DFT results

* cubic CdSe(100) grown on SnSe(010) [Cmcm]: r2SCAN+rVV10 with HSE06 band edges valence offset (film less substrate) -0.844 eV, conduction offset (film less substrate) 0.0571 eV
* LuVO4(100) grown on YVO4(100): r2SCAN+rVV10 with HSE06 band edges valence offset (film less substrate) 0.112 eV, conduction offset (film less substrate) 0.0793 eV
* NH4NaLi2Lu3Be2F17 (No. 146): an optimally tuned hybrid (PBE-based) tuned share of exact exchange at short range 47.1 %, spread of the Wannier function that it's tuned on 0.61 Å²
* PtSe2(0001)/AlN(0001)B, lattice match 3: r2SCAN+rVV10 with HSE06 band edges (remark: this method failed a lab check: a barrier's change between two metals on one substrate) electron barrier 4.22 eV, hole barrier 1.42 eV
* VN(100)/1L MoSi2N4 contact: r2SCAN+rVV10 unrelaxed work of separation 0.440 J/m², spacing 3.18 Å, work function of the contact 3.79 eV, change of vacuum level on adding the sheet -0.173 eV
* Sc2Ti2Cu2O (No. 139): r²SCAN density 5.05 g/cm³, energy above competing phases 62 meV/atom, cohesive energy 5.01 eV/atom, states at Fermi level 0.22 per eV per atom
* Fd-3m CoAl2O4(111) on P63/mmc MoSe2(0001): r2SCAN+rVV10 shortest distance across 2.71 Å, interface dipole 0.407 eV
* HfO2(001) [Pbca] on top of Bi2MgO6(100): r2SCAN+rVV10 work of separation 2.01 J/m², shortest distance across 2.01 Å, interface dipole 0.150 eV
* Fd-3m C(110) on P21/c As2Se3(010), fit 2: r2SCAN+rVV10 shortest distance across 2.02 Å
* YB6(110) on top of MgO(100): r2SCAN+rVV10 shortest distance across 1.61 Å, interface dipole 3.84 eV
* Zr6Al2O (No. 225): r²SCAN (remark: the crystal is unstable) energy given off on taking up solid Mg 1.48 eV per Mg atom
* Au(110) on top of BaZrO3(110), lattice match 2: r2SCAN+rVV10 (remark: this method failed a lab check: work of separation) work of separation 1.16 J/m²
* I-42d ZnCN2(110) on P63/mmc WS2(0001): r2SCAN+rVV10 work of separation 0.294 J/m², shortest distance across 3.06 Å, interface dipole 0.0992 eV
* K2La2ZrO6 (Cmcm): r²SCAN volume 18.9 Å³ per atom
* NiPSe3 bilayer: r2SCAN+rVV10 (remark: this method failed a lab check: work of separation) work of separation 0.274 J/m²
* Nb6AuIn (No. 200): r²SCAN bulk modulus 178 GPa
* In2Se3-oct on SnSe2: r2SCAN+rVV10 with HSE06 band edges electron barrier from the lower sheet into the upper -0.323 eV
* Li2S(110) grown on hexagonal GaN(11-20): r2SCAN+rVV10 with HSE06 band edges valence offset (film less substrate) -0.440 eV, conduction offset (film less substrate) 0.685 eV
* F-43m InAs(110) on Fm-3m PbTe(100): r2SCAN+rVV10 with HSE06 band edges valence offset (film less substrate) -0.184 eV, conduction offset (film less substrate) -0.279 eV
* Al(111) on top of GaSb(110): r2SCAN+rVV10 (remark: this method failed a lab check: work of separation) work of separation 0.876 J/m²
* MoSi2(001)/YOF(0001): r2SCAN+rVV10 with HSE06 band edges (remark: this method failed a lab check: a barrier's change between two metals on one substrate) electron barrier 2.08 eV, hole barrier 4.57 eV
* SrS(100) on top of Ba3P4(110): r2SCAN+rVV10 work of separation 0.515 J/m², shortest distance across 2.97 Å, interface dipole 0.0921 eV
* SrS(100) grown on SrZn2As2(10-11): r2SCAN+rVV10 with HSE06 band edges valence offset (film less substrate) -2.12 eV, conduction offset (film less substrate) 0.207 eV
* Rb2O(111) on top of Te2O5(10-1): r2SCAN+rVV10 work of separation 0.880 J/m², shortest distance across 2.69 Å, interface dipole -4.95 eV
* TiTe2(0001) on top of BaSe(100): r2SCAN+rVV10 (remark: this method failed a lab check: work of separation) work of separation 0.393 J/m²
* ZnCdSe (25% Zn)/MgSSe (50% Se) heterojunction (substrate: InP(001)): HSE06 with spin–orbit coupling electron barrier from the first layer into the second 1.20 eV, hole barrier from the first layer into the second 1.08 eV, computed first layer's gap 1.51 eV, computed second layer's gap 3.79 eV
* Fm-3m LaMg3(111) on P42/mnm MgF2(100), fit 4: r2SCAN+rVV10 shortest distance across 2.02 Å, interface dipole -0.162 eV
* Pnnm In4Te3(100) on P63mc MgTe(10-10): r2SCAN+rVV10 with HSE06 band edges valence offset (film less substrate) 1.31 eV, conduction offset (film less substrate) -1.34 eV
* Y3Co2Te2 (P-3m1): r2SCAN+rVV10 bulk modulus 75 GPa
* Hf6NiGe2 (P-62m): r²SCAN magnetic moment 0.00 μB per atom
* hexagonal Co(0001) on top of YSi(010): r2SCAN+rVV10 work of separation 2.41 J/m², shortest distance across 2.63 Å, contact potential 2.50 eV
* ZnF2(101) grown on ZnPtF6(01-12): r2SCAN+rVV10 with HSE06 band edges valence offset (film less substrate) -0.763 eV, conduction offset (film less substrate) 1.12 eV